{"formula": "amorphous InGaZnO4", "case": "Ga atom (neighbours O at 1.82, 1.84, 1.85 and 1.90 Å; nearest metal Ga at 3.01 Å; 3.55 Å from the defect) at interstitial H (charge +1; as a hydroxyl; nearest metals Ga at 2.4 Å, In at 2.6 Å, Ga at 2.8 Å, Ga at 2.9 Å and Zn at 3.0 Å)", "xc": "HSE06 on r²SCAN geometries", "remark": "such values missed their lab check; a learned potential made the glass; includes a lasting rearrangement of the glass", "nuclear quadrupole coupling constant C_Q of ⁷¹Ga [MHz]": 25.8, "electric field gradient asymmetry parameter": 0.32}